Computed values

interstitial hydrogen in amorphous indium zinc oxide (In:Zn = 1:5), structure 4, 150 atoms per cell, EF = EC, μ = ½E(H2) by DFT-r2SCAN (remark: a learned potential made the glass; not checked against measurements) -> formation energy of the most favorable site in the +1 charge state -1.30 eV, defect formation energy at the lowest-energy site (q = -1, only the hydride counted for q = -1) 0.83 eV